## monoclinic Nd-Ir-Ag compound Nd2IrAg (001) (space group P21/m)
r2SCAN results
adsorption energy of H by r2SCAN: -0.43 eV